DFT results

Crystal  Space group  Case  Functional  Remark  ΔH_f [eV atom⁻¹]  experiment
CaLa3InSnGe4  Pm, #6  -  PBEsol  -  -0.8  -
Hf3Te  I-4, #82  -  optPBE-vdW  -  -0.3  -
Zn5SeTe4  Cm  -  PET-MAD-S 1.6 (machine-learned potential)  -  -0.6  -
ordered BiAl0.75Ga0.25O3  P2, #3  -  PBEsol  -  -2.0  -
Pt2PdNi4  R3m, #160  -  PET-OMat-S (machine-learned potential)  -  0.0  -
ordered CdSi0.5Ge0.5O3  R3, #146  -  MACE-MPA-0 (machine-learned potential)  -  -1.9  -
Cs2LiFeCl6  Fm-3m, #225  -  r2SCAN  not the ground state  -1.8  -
LaAlO3  Imma, #74  -  MACE-MPA-0 (machine-learned potential)  -  -3.5  La2Al2O6 (R-3c): formation enthalpy = -3588 kJ/mol (298 K)
ordered GeSe0.5Te0.5  P21/m, #11  ultrathin sheet, 1-layer-thick film  rev-vdW-DF2  -  -0.1  -
ZrGe2N4  I-42d, #122  -  PBEsol  -  -0.6  -
HfSc3Zn2Al6  R3m  -  PBEsol  -  -0.5  -
Rb2P2MnS6  P21/c, #14  -  PBEsol  -  -0.7  -
Cs2LiAgCl4  P4mm, #99  -  MACE-MPA-0 (machine-learned potential)  -  -1.7  -
PtV2Te6  C2/m  sheet, 1 layer  r2SCAN+D3(BJ)-ATM  doubtful: it includes the strain energy of another functional's geometry  -0.3  -
HfTiS2Se2  Pm  sheet, 1 layer  rVV10  -  -1.3  -
TaVN  P3m1  -  HSE06  doubtful: it includes the strain energy of another functional's geometry  -0.9  -
Rh12Ti3Al  Fmm2, #42  -  PBEsol  -  -0.5  -
Mo3ZrS6Te2  Imm2, #44  -  HSE06+D3(BJ)  doubtful: it includes the strain energy of another functional's geometry  -0.9  -
Pd6Zn2B  Fm-3m, #225  -  PBEsol  -  -0.4  -
ordered Al0.75Ga0.25P0.75Sb0.25  Amm2, #38  -  PBEsol  -  -0.4  -
SrV4O10  P-1, #2  -  HSE06  -  -2.7  -
Zr5Fe4Co  P4/mmm, #123  -  PET-OMat-S (machine-learned potential)  -  -0.2  -
Al3PAs2  Imm2, #44  -  WC  -  -0.5  -
BaCu2AgIn  I4mm, #107  -  SCAN+rVV10  doubtful: it includes the strain energy of another functional's geometry  -0.1  -